Calculated properties

A 2D form of CaGe2As2 in R-3m (2 layers) was studied in HSE06, where its CBM depth below vacuum equals 3.57 eV. The (0 1 0) surface plane of Cu2BaSb2Se6 in P-1 (6.8 Å film) was studied in r²SCAN, where its CBM depth below vacuum equals 4.62 eV. The (0 1 0) surface plane of B4PAs2Sb in Cm (3.4 Å film) was studied in r²SCAN, where its CBM depth below vacuum equals 4.14 eV. The (11-20) surface plane of PbMnTeO6 in P312 (7.7 Å film) was studied in HISS (remark: not the ground state), where its CBM depth below vacuum equals 4.93 eV. A sheet of MoTlOI4 in C2 (3 layers) was studied in TASK (remark: not the ground state), where its CBM depth below vacuum equals 5.11 eV. Within r²SCAN, the (11-20) surface plane of Zn2CdMgTe4 in R3m (6.6 Å film) is found to have a CBM depth below vacuum of 3.44 eV. Within EV93, the (1 0 0) surface plane of In2STe2 in Imm2 (8.7 Å film) is found to have a CBM depth below vacuum of 3.51 eV. Within r²SCAN+D3(BJ)+SOC, the (0 1 0) surface plane of BiSnSe3 in P21/m (4.0 Å film) is found to have a CBM depth below vacuum of 4.64 eV. Within HSE06, the (0 1 0) surface plane of AlBiTe3 in P21/m (8.3 Å film) is found to have a CBM depth below vacuum of 4.03 eV. Within r²SCAN, a neutral S monovacancy (VS) (site 4 of 4) in a sheet of MoW2S4Te2 (27-atom cell) (remark: doubtful) is found to have a CBM depth below vacuum of 3.80 eV. Within HSE06, the (0 0 1) surface plane of MoNaF6 in Fm-3m (8.3 Å film) (remark: doubtful: this k-mesh is coarse for a metal) is found to have a CBM depth below vacuum of 5.25 eV. Within GGA-PBEsol, the (0 1 0) surface plane of TiRb2Br4I2 in C2/m (3.7 Å film) is found to have a CBM depth below vacuum of 4.70 eV.